Computed values

Crystal, Space group, Functional, Largest magnitude of the magnetisation integrated over one U-centred atomic sphere [μB]
TlUWO6, Imma, HSE06 hybrid DFT, 0.89